* KNa<sub>2</sub>AgO<sub>2</sub> (I4mm): r2SCAN+D4 formation energy per atom -1.11 eV per atom